Simulation summary

| compound | case | method | remark | lower limit of log_10[R$_{uptake}$(Cu(111))/R$_{uptake}$(HfO$_2$)] at 150 °C | upper limit of log10 of the uptake rate on Cu(111) over that on HfO$_2$ at 150 °C |
|---|---|---|---|---|---|
| Cu(111) (clean) vs. a-HfO$_2$ (6.7 OH nm⁻²) | initial uptake of methoxo(methyl)bis(methylcyclopentadienyl)hafnium after the inhibitor trimethoxy(propyl)silane (100 Pa; a full layer wherever it stays), precursor supplied at 10 Pa | transition-state theory on optB88-vdW//r2SCAN+rVV10 (no better than guessing on published processes) | r2SCAN+rVV10 missed its lab check on sticking probabilities; first steps on ideal surfaces, not a film's selectivity; one patch of a glass that a learned potential made; the limits are for a further step that takes 1 s or no time; this approach missed its lab check on selectivity | 26.4 | 34.6 |